When Ga2O5Ti in C2/c, monoclinic ([010] axis strained uniaxially by +1.6%) is calculated with optB88-vdW, the electron effective mass m* is 1.18 mₑ.